* BaAl2ZrO6 (space group P4/mmm): r2SCAN meta-GGA (remark: doubtful) directionally averaged hole effective mass (harmonic mean) 1.877 m₀
* delta-TaN (space group Fm$\bar{3}$m, No. 225): r2SCAN meta-GGA lattice parameter a 4.397 angstrom, mass density 15.24 g/cc, mean NN distance 2.198 angstrom, shortest center-to-vertex distance in the N coordination polyhedron 2.198 angstrom, first-shell N bond distance (max.) 2.198 angstrom [observed: a = 4.336 Å (δ, fcc), density 15.6 g/cm³ (δ, fcc)]
* W4Ni3 (space group P6/mmm): DFT (PBEsol) incompressibility 299 GPa
* TaTi3Si4C8 (space group R3m), at 6 GPa: r²SCAN+SOC density of states N(E) averaged over approximately E$_{F}$ ± 0.4 eV 0.161 states/eV per atom